Within r2SCAN+rVV10, the etch step (*O)3Si(OH) + HCl(g) + H2O(g) → (*O)3SiCl + H2O(g) + H2O(g) (HCl replacing OH, with H2O as the proton's relay) on hydroxylated α-cristobalite SiO<sub>2</sub>(101) with 4.9 single silanols per nm² (periodic surface cell, 1.63 nm² in area) (remark: the saddle covers only a later part of the step) is found to have a ZPE(TS) − ZPE(adsorbed state) of -0.02 eV and a ZPE(TS) − ZPE(separated reactants) of 0.24 eV. Within r2SCAN+rVV10, the reaction SiH3CH3(g) → SiH2CH3* + H* (dissociative adsorption) at the two atoms of one dimer (bare Si and bare Si) on 2×1-reconstructed clean Si(001) (slab model with a 2.36 nm² lateral cell) is found to have a change in activation energy on including ZPE, with the adsorbed state as the initial state of -0.02 eV, a zero-point correction to E<sub>TS</sub>, with the separated reactants as the zero of energy of 0.00 eV, a zero-point vibrational energy (ZPVE) correction to the adsorption energy of the reactant before it reacts of 0.03 eV and a change in zero-point energy from the separated reactants to the product of 0.04 eV. Within r2SCAN+rVV10, the etch step F2(g) → F (on a further Ge) + F (on its neighbour Ge and a further Ge), with the surface's Ge-Ge parted (the first reaction of F2 near the Si-Ge back bond of (*Ge)(*Si)SiF2; once the site has reacted with 1 F2) on Si0.5Ge0.5(100)-(2×1), with one F on each dimer atom (at a site where one Si atom starts bonded to F at 1.59, F at 1.59, Si at 2.34, Ge at 2.38 Å, 1.22 nm² cell) (remark: one random arrangement of the alloy; the saddle may be that of another motion) is found to have a ZPE(TS) − ZPE(adsorbed state) of -0.02 eV and a ZPE(TS) − ZPE(separated reactants) of 0.01 eV.